Computed values

- perovskite CaNiH3: DFT-PBEsol resistivity at 300 K 2.5 μΩ cm
- Sc4AsSe3 (space group P63/mmc): DFT-PBEsol resistivity at 300 K 31.0 μΩ cm
- H2 S1 Sc2 (space group P63/mmc, No. 194): DFT-r2SCAN resistivity at 300 K 27.5 μΩ cm
- ScO (space group P63/mmc): DFT-r2SCAN resistivity at 300 K 29.2 μΩ cm
- Ag2 Au3 Rb1 (space group P6/mmm, No. 191): DFT-r2SCAN resistivity at 300 K 14.4 μΩ cm
- Os1 Re3 Tm2 (space group P63/mmc, No. 194): DFT-r2SCAN resistivity at 300 K 59.3 μΩ cm
- Dy2 Li1 Rh1 (space group Fm-3m, No. 225): DFT-r2SCAN resistivity at 300 K 17.8 μΩ cm
- Mg6 Pd3 Sn1 (space group P4/mmm, No. 123): DFT-PBEsol resistivity at 300 K 9.7 μΩ cm
- Co1 Ni2 Si6 (space group Immm, No. 71): DFT-PBEsol resistivity at 300 K 6.8 μΩ cm
- ScGa2 (space group Cmcm): DFT-r2SCAN resistivity at 300 K 26.6 μΩ cm
- L21 ScNi2Sn: DFT-r2SCAN resistivity at 300 K 42.1 μΩ cm
- Pd2AuZn (space group P4/mmm): DFT-r2SCAN resistivity at 300 K 3.5 μΩ cm
- LiSr4 (space group I4/mmm): DFT-r2SCAN resistivity at 300 K 23.6 μΩ cm
- B2 C2 Ti3 (space group R-3m, No. 166): DFT-r2SCAN resistivity at 300 K 9.2 μΩ cm
- Ti7Cd3C4 (space group R-3m): DFT-r2SCAN resistivity at 300 K 24.7 μΩ cm
- Al4 Ni3 Pt1 (space group P4/mmm, No. 123): DFT-r2SCAN resistivity at 300 K 11.4 μΩ cm